We ran GFN1-xTB (tight binding) on SiSn in #8 (uniaxially strained by +1.5% along [010]) and found that its strain energy E_s is 1.302 meV per atom and its uniaxial normal stress (compression negative) is 1.041 GPa. When Cd4SSe2Te in Pm (-2% biaxial strain in the (001) plane) is calculated with PET-MAD-S 1.6 (machine-learned potential), the strain energy E_s is 4.787 meV per atom and the average in-plane stress (tensile positive) is -1.304 GPa. When AlGaIn2Sb4 in #6 (+1.6% equibiaxial strain in (100), other strain components zero) is calculated with DFT-PBEsol, the strain energy E_s is 4.696 meV per atom and the average in-plane stress (tensile positive) is 1.470 GPa. We ran DFT-PBEsol on ZrP2 in #62 (uniaxially strained by -1% along [010]) and found that its strain energy E_s is 1.000 meV per atom and its uniaxial normal stress (compression negative) is -1.962 GPa. When GaAlSc2SiO8 in #8 (-1% isotropic strain within the (010) plane) is calculated with PET-MAD-S 1.6 (machine-learned potential), the strain energy E_s is 2.369 meV per atom and the average in-plane stress (tensile positive) is -3.718 GPa. When Na3Cl2Br in #139 (+3% equibiaxial strain in (110), other strain components zero) is calculated with DFT-PBEsol, the strain energy E_s is 5.814 meV per atom and the average in-plane stress (tensile positive) is 1.543 GPa. When CuPt-ordered GaInSb2 (+0.75% isotropic strain within the (0001) plane) is calculated with DFT-PBEsol, the strain energy E_s is 0.992 meV per atom and the average in-plane stress (tensile positive) is 0.700 GPa. We ran PBE+D3 on thortveitite-type In2Si2O7 (uniaxial ε_[100] = +2.4%, ε_⊥ = 0) and found that its strain energy E_s is 5.549 meV per atom and its uniaxial normal stress (compression negative) is 5.765 GPa. When cubic perovskite AlLaO3 (uniaxial ε_[111] = +1.6%, ε_⊥ = 0) is calculated with SCAN, the strain energy E_s is 3.626 meV per atom and the uniaxial normal stress (compression negative) is 6.615 GPa. We ran MACE-MPA-0 (machine-learned potential) on Mn3W2Si in #194 (uniaxially strained by -2.4% along [0001]) and found that its strain energy E_s is 6.070 meV per atom and its uniaxial normal stress (compression negative) is -6.635 GPa. We ran DFT-PBE on GeSiO4 in #13 (+2% isotropic strain within the (001) plane) and found that its strain energy E_s is 9.331 meV per atom and its average in-plane stress (tensile positive) is 8.670 GPa. We ran GFN1-xTB (tight binding) on AlB5N6 in Cm (-2.4% biaxial strain in the (100) plane) and found that its strain energy E_s is 17.83 meV per atom and its average in-plane stress (tensile positive) is -18.31 GPa.